Computed values

Pd3S4 [Fd-3m] / DFT-r2SCAN / interband imaginary permittivity ε″ at 0.5 eV 11 / interband imaginary permittivity ε″ at 0.75 eV 24 / interband imaginary permittivity ε″ at 1 eV 47 / interband imaginary permittivity ε″ at 1.25 eV 34 / interband imaginary permittivity ε″ at 1.5 eV 39 / interband imaginary permittivity ε″ at 2 eV 22